Within GGA-PBEsol, trigonal AuAg$_8$In$_3$ intermetallic (P3m1) (remark: doubtful) is found to have a density of states within about 0.4 eV of the Fermi energy of 0.244 states/eV per atom.

A Fe$_{\mathrm{Cu}}$ center in trigonal CoAuCuSn$_3$ intermetallic (P$\bar{3}$m1) (1 out of 6) was studied in GGA-PBEsol, where its density of states within about 0.4 eV of the Fermi energy equals 0.548 states/eV per atom and its highest spin magnetic moment among all atomic sites equals 1.785 μ_B.

Within GGA-PBEsol, a Nb$_{\mathrm{Ta}}$ center (next to 4 Ge and 1 Si) in tetragonal Ge1 Si1 Ta2 V2 (P4mm) (1 out of 8) is found to have a density of states within about 0.4 eV of the Fermi energy of 0.562 states/eV per atom.

Within r²SCAN, a Cd$_{\mathrm{Ag}}$ center (site 2 of 2) in tetragonal lanthanum silver fluoride LaAg$_5$F$_8$ (I$\bar{4}$m2) (1 out of 10) is found to have a unit-cell parameter a of 7.598 Å, a lattice parameter c of 7.462 Å, an average bond length at the dopant site (4 nearest neighbors) of 2.233 Å and a ΔV$_{atom}$/V$_{atom}$ of 0.728 %.

A neutral V$_{\mathrm{Mo}}$ center (site 2 of 5) in tetragonal WMo$_{14}$Al intermetallic (P4/mmm) (calculated in a cell of 32 atoms) was studied in r2SCAN+SOC, where its density of states within about 0.4 eV of the Fermi energy equals 0.643 states/eV per atom.

Within HSE, rock-salt ZrN (remark: doubtful: it includes the strain energy of another functional's geometry) is found to have a ΔE$_f$ of -1.85 eV atom⁻¹. In experiments on it, the formation enthalpy is -88 kcal/mol, or -1.91 eV/atom (rock-salt, 298 K).

A slab cut parallel to the (110) plane of CaNbRh$_2$ intermetallic (about 9 Å thick, orientation given in the ordered crystal's axes, with lithium in place of the outermost calcium) was studied in HSE, where its density of states within about 0.2 eV of the Fermi energy equals 0.695 states/eV per atom.

orthorhombic Zr$_7$TaHg$_8$ intermetallic (Fmmm) (near pair) was studied in HSE, where its density of states within about 0.4 eV of the Fermi energy equals 0.709 states/eV per atom.